orthorhombic MoAgPt (Cmmm, #65) | PET-OMat-S (machine-learned potential) (remark: without LO-TO splitting) | highest zone-center phonon frequency: 208 cm⁻¹